First-principles data

Q: What does r2SCAN meta-GGA give for Li2IrSi3 (space group P63/mmc)?
A: The hyperbolic window width is 0.00 eV and the average interband ε₂ between 800 and 2500 nm is 13.